Computed values

formula	space group	system	method	remark	result
potassium hexabromoosmate(IV)	C2/m	-	vdW-DF-C09	-	electronic density of states near the Fermi level (within about 0.2 eV) 0.634 states/eV per atom; spin polarization near E<sub>F</sub> -98.84 %; max. atomic spin moment m<sub>s</sub> 1.306 μB
V2Mo	-	(110) film, about 11 Å thick	DFT (r2SCAN)	-	theoretical band gap 0.0 eV
AgCuSc<sub>2</sub>Sr<sub>2</sub>Te<sub>6</sub>	Amm2	-	PBE0	doubtful: it includes the strain energy of another functional's geometry	E<sub>mix</sub> (ref. SrScCuTe<sub>3</sub> and SrScAgTe<sub>3</sub>, both Cmcm) 0.513 meV per atom
ordered Cd<sub>0.8</sub>Zn<sub>0.2</sub>Se	R3m	-	optPBE-vdW	doubtful: it includes the strain energy of another functional's geometry	enthalpy of formation -0.6 eV/atom
SnNbTi<sub>2</sub>	Ama2	neutral Vac<sub>Ti</sub> (site 1 of 2), 32-atom cell, from the pure elements	SevenNet-l3i5 (machine-learned potential)	-	ΔE<sub>f</sub> 1.7 eV
Ni<sub>3</sub>Co<sub>4</sub>Ru(110) surface	Pmm2	4.1 Å film	hybrid DFT (HSE06)	doubtful: it includes the strain energy of another functional's geometry	E<sub>surf</sub> 1.8 J/m2
ordered Mg<sub>0.4</sub>Cd<sub>0.6</sub>S<sub>0.2</sub>Te<sub>0.8</sub>(11-20) surface	R3m	8.9 Å film	HISS	-	theoretical band gap 2.9 eV
Sc6ZrS8	Fm-3m	neutral Sc vacancy, 30-atom cell	DFT (r2SCAN)	-	average outward breathing displacement of the defect's nearest neighbours 0.015 angstrom; max. displacement of host atoms 0.046 angstrom